{"formula": "reaction 1/2 [Cu(Me-amd)]2(g) + 2 [AlH(CH3)2]2(g) → CuAl(s) + Al(Me-amd)(CH3)2(g) + 2 Al(CH3)3(g) + 2 H2(g)", "case": "Me-amd: N,N'-dimethylacetamidinate", "xc": "RPBE//rev-vdW-DF2", "remark": "this method missed its lab check, putting depositions too far uphill", "electronic reaction energy [eV]": -1.13, "reaction free energy with each gas at 1 bar (200 °C) [eV]": -3.01, "reaction free energy with each gas at 1 bar (300 °C) [eV]": -3.37, "reaction free energy with each gas at 1 bar (400 °C) [eV]": -3.73}
{"formula": "reaction WOCl4(g) + 1/2 (CH3)2NNH2(g) → W(s) + CO(g) + 1/2 N2(g) + 4 HCl(g)", "xc": "optB88-vdW//rev-vdW-DF2", "remark": "this method missed its lab check, putting depositions too far uphill", "electronic reaction energy [eV]": 3.43, "reaction free energy with each gas at 1 bar (200 °C) [eV]": 0.28, "reaction free energy with each gas at 1 bar (300 °C) [eV]": -0.28, "reaction free energy with each gas at 1 bar (400 °C) [eV]": -0.83}
{"formula": "reaction Cu(dmap)2(g) + 2 Al(C2H5)3(g) → Cu(s) + 2 Al(C2H5)2(dmap)(g) + 2 C2H4(g) + H2(g)", "case": "dmap: 1-dimethylamino-2-propoxide", "xc": "optB88-vdW//rev-vdW-DF2", "remark": "this method missed its lab check, putting depositions too far uphill", "electronic reaction energy [eV]": -3.13, "reaction free energy with each gas at 1 bar (200 °C) [eV]": -4.31, "reaction free energy with each gas at 1 bar (300 °C) [eV]": -4.51, "reaction free energy with each gas at 1 bar (400 °C) [eV]": -4.71}
{"formula": "reaction Ti(CH3)Cl3(g) + 7 SiH3Cl(g) → TiSi2(s) + 5 SiCl2(g) + 10 H2(g) + CH4(g)", "xc": "optB88-vdW//rev-vdW-DF2", "remark": "this method missed its lab check, putting depositions too far uphill", "electronic reaction energy [eV]": 5.73, "reaction free energy with each gas at 1 bar (200 °C) [eV]": 0.78, "reaction free energy with each gas at 1 bar (300 °C) [eV]": -0.15, "reaction free energy with each gas at 1 bar (400 °C) [eV]": -1.09}
{"formula": "reaction Rh(hfac)(CO)2(g) + 9/4 N2H4(g) → Rh(s) + CO2(g) + 4 HCN(g) + 2 CO(g) + 1/4 N2(g) + 6 HF(g)", "case": "hfac: hexafluoroacetylacetonate", "xc": "rev-vdW-DF2", "remark": "this method missed its lab check, putting depositions too far uphill", "electronic reaction energy [eV]": 2.39, "reaction free energy with each gas at 1 bar (200 °C) [eV]": -5.71, "reaction free energy with each gas at 1 bar (300 °C) [eV]": -7.22, "reaction free energy with each gas at 1 bar (400 °C) [eV]": -8.73}
{"formula": "reaction Ir(acac)(CO)2(g) + B2H6(g) → Ir(s) + 3/2 C2H4(g) + 4 CO(g) + 1/2 H2(g) + 2 BH3(g)", "case": "acac: acetylacetonate", "xc": "r²SCAN+rVV10//rev-vdW-DF2", "remark": "this method missed its lab check, putting depositions too far uphill", "electronic reaction energy [eV]": 7.36, "reaction free energy with each gas at 1 bar (200 °C) [eV]": 2.39, "reaction free energy with each gas at 1 bar (300 °C) [eV]": 1.49, "reaction free energy with each gas at 1 bar (400 °C) [eV]": 0.59}
{"formula": "reaction NiCp(NO)(g) + 5/2 H2(g) → Ni(s) + 5/2 C2H4(g) + NO(g)", "xc": "r²SCAN+rVV10//rev-vdW-DF2", "remark": "this method missed its lab check, putting depositions too far uphill", "electronic reaction energy [eV]": 0.61, "reaction free energy with each gas at 1 bar (200 °C) [eV]": 0.46, "reaction free energy with each gas at 1 bar (300 °C) [eV]": 0.37, "reaction free energy with each gas at 1 bar (400 °C) [eV]": 0.28}
{"formula": "reaction Pt(acac)2(g) + 6 NH3(g) → Pt(s) + 6 HCN(g) + 4 CO(g) + 13 H2(g)", "case": "acac: acetylacetonate", "xc": "optB88-vdW//rev-vdW-DF2", "remark": "this method missed its lab check, putting depositions too far uphill", "electronic reaction energy [eV]": 17.20, "reaction free energy with each gas at 1 bar (200 °C) [eV]": 3.46, "reaction free energy with each gas at 1 bar (300 °C) [eV]": 1.26, "reaction free energy with each gas at 1 bar (400 °C) [eV]": -0.95}